ordered AuInSe1.5S0.5 in Pm, no. 6 was studied in LDA, where its CBM effective mass equals 0.37 m_0.